* Y₈Zn₂In (C2/m): BEEF-vdW calculated band gap 0.00 eV
* 1T-NbSe₂ (P3̄m1), rhenium atom occupying a niobium lattice site, substituted fraction x = 1/9: rVV10 N(E) within ~0.4 eV of E_F 0.428 states/eV per atom
* BaMn₂PAs(100) surface (I4mm), 5.7-Å-thick slab: r2SCAN (remark: doubtful: it includes the strain energy of another functional's geometry) E_surf 1.06 J/m²
* K₃BAs₂ (C2/c), tellurium atom occupying an arsenic lattice site, substituted fraction x = 1/8: PBEsol total spin magnetic moment of the cell 1 Bohr magnetons, largest local magnetic moment (spin contribution) 0.208 Bohr magnetons
* K₃F₂Br(100) surface (Immm), 10.7-Å-thick slab: PBEsol E_surf 0.29 J/m²
* Y4ScSe4 (I4/m), Lu substituting for Y, 1 in 16: r2SCAN unit-cell parameter a 8.818 Å, lattice parameter c 5.707 Å, avg. dopant–NN distance (5 neighbors) 2.803 Å, volume change per atom -0.419 %
* Nb₅V (C2/m): HSE06 calculated band gap 0.00 eV
* NiPo(101̄0) surface (P6₃/mmc), 10.8-Å-thick slab: HSE06 N(E) within ~0.2 eV of E_F 0.407 states/eV per atom